Computed values

Crystal & Space group & System & Theory & Remark & Result \\
\hline
4H-silicon carbide & - & F incorporated on the C sublattice paired with vanadium incorporated on the Si sublattice, 4H polytype, charge +2, spin 1, on the hexagonal site of C and the quasi-cubic site of Si, about C1 symmetry, nucleus: Si with 4 C at 1.87 to 1.90 Å, 3.14 Å from the atom with the most spin, mean of 2 alike & hybrid DFT (HSE06) & - & Voronoi spin population of the atom 0.010 electrons; spin-up minus spin-down s occupation in the atom's PAW sphere 0.003 electrons; integrated p spin density inside the atomic PAW sphere 0.005 electrons \\
zinc selenide & - & Se-site vacancy paired with interstitial H, charge -1, C2v symmetry, local vibrational mode: the 2nd highest of 3, a bend or wag of H across its bonds to Zn and Zn & DFT (r2SCAN) & the cell may be too small & proportion of the vibrational mode's kinetic energy localised on the hydrogen of the defect 0.99; angular deviation from ⟨100⟩ of the motion of the hydrogen atom in the defect 0 degrees \\
ordered Hf$_{0.5}$Zr$_{0.5}$O$_{2}$ & Pc & Ta incorporated on the Hf sublattice paired with interstitial H, net spin 0 μB at charge -2 and 1 μB at charge -3 & hybrid DFT (HSE06) & the host also self-traps holes; such energies were too low in their lab check & vertical luminescence energy for valence-band hole capture, initial defect charge -3 4.36 eV \\
antiferrodistortive strontium titanate & - & Co incorporated on the Ti sublattice, charge 0, spin 1/2, about C1 symmetry, nucleus: Sr with 12 O at 2.68 to 2.83 Å, 3.33 Å from the atom with the most spin & DD-PBE0 on HSE06 geometries & some of the distortion may be the host's own & nuclear quadrupole coupling constant of ⁸⁷Sr -4.29 MHz; Voronoi spin population of the atom 0.002 electrons \\
low-cristobalite SiO$_{2}$(101) (single-silanol coverage: 4.9 nm⁻²) & - & band of the symmetric Si-C stretch of CH3 bonded to Si (mixed with the symmetric Si-O stretch of O bonded to two Si; one mode per cell) at the reacting site before the step O-SiMe3* + SiCl4 → O-SiCl3* + SiMe3Cl (earlier: SiMe3(NMe2) binds at O-H and loses NMe2 as HNMe2), 1.6 nm² cell & r²SCAN+rVV10 & not checked against measurements; less sure, as it couples to atoms that were held & infrared intensity per cell for polarization perpendicular to the surface 5.8 km/mol \\
bare θ-TaN(0001), ending in Ta & - & surface Ta atom (bonded to 3 N, and to O and Mo of the adsorbate; level with the adsorbate-free surface's top heavy atom; one of 2 alike) beside reacted MoO2Cl2 (split into ClMo (on Ta), 2 × O (on Ta) and Cl (on Ta)), coverage 1.12 per nm² & PBEsol ΔSCF on r²SCAN+rVV10 geometries & its lab check passed, but had no case like this; the surface is metastable, as it has a lower form; other products may be lower & Ta 4f7/2 chemical shift referenced to the substrate's own Ta 4f7/2 line -0.68 eV \\
reaction Al(CH$_{3}$)$_{3}$* → Al(CH$_{3}$)$_{2}$* + CH$_{3}$* on Al/Ir-terminated IrAl(110) precovered with 2.9 CH$_{2}$CHCH$_{2}$ per nm² & - & 1.02 nm² cell & RPBE//rev-vdW-DF2 & no saddle, as the path falls straight to the products & height of the proposed path's energy maximum above the individually adsorbed products 0.81 eV; E$_{a}$,app along the proposed path (gas-phase reactant as reference) 0.17 eV \\
loss of one H atom from adsorbed (CH$_{3}$)$_{3}$CNH$_{2}$ to the Mo(110) surface, leaving (CH$_{3}$)$_{3}$CNH* and H*, at a PF$_{3}$ precoverage of 3.6 per nm² & - & 1.12 nm² cell & harmonic transition-state theory on rev-vdW-DF2 & this method missed its lab check on clean surfaces' barriers; any barrier to entering the layer is left out; may be too fast, as any rise to the separated fragments isn't counted & log10 γ (reaction probability per gas-phase collision with the surface, no blocking by the layer, 300 °C) 0.0 \\